DFT results

Formula; Space group; Theory; Result
FeSnRuO6; P42nm; r²SCAN+U; "slope of ln(magnetic moment) vs. ln(volume) 0.29; B 208 GPa"
CrMnIrAl; F-43m; r2SCAN; "400–700 nm absorption cross section per volume of a sphere in water in the small-particle limit 12 μm²/μm³; 700–1350 nm absorption cross section per volume of a sphere in water in the small-particle limit 4.3 μm²/μm³"